DFT results

| Crystal | Case | Functional | Remark | Result |
|---|---|---|---|---|
| Pca2_1 ZrO₂ (011) slab in vacuum (8 cation layers) | P along c, adsorption of 1 NH₂⁻ on the P+ surface and 1 H⁺ on the P− surface per 38 Å² | one-shot HSE06 on r²SCAN+rVV10 orbitals and geometries | not checked against measurements; sensitive to the arrangement of H; the k-mesh can miss a band edge | ionization potential E_vac − E_VBM at the positively polarized surface 6.49 eV; VBM depth below the vacuum level of the negative polar face 5.65 eV; χ (P⁺ surface) 2.37 eV; EA (negative polar face) 1.52 eV; calculated electronic band gap (counting any surface states) 4.12 eV |
| Pca2_1 Hf₀.₅Zr₀.₅O₂ (100) slab in vacuum (6 cation layers) | P ∥ c, alt. Hf/Zr planes, O swapped for 2 Cl on both sides, 1× per side per 26 Å² | HSE06 on r²SCAN+rVV10 geometries | this method missed its lab check; the k-mesh can miss a band edge | ionisation energy from the bulk band edge (polarisation's positive face) 9.78 eV; bulk-based ionization potential (IP) of the negative polar face 10.11 eV |
| Pca2_1 HfO₂ (111) slab in vacuum (5 cation layers) | polarization along c, 1 F⁻ adsorbed on the positive surface and 1 H⁺ on the negative surface per 45 Å² cell | one-shot HSE06 on r²SCAN+rVV10 orbitals and geometries | this method missed its lab check; sensitive to the arrangement of H; the k-mesh can miss a band edge | ionisation energy from the bulk band edge (polarisation's positive face) 8.70 eV; bulk-based ionization potential (IP) of the negative polar face 7.27 eV |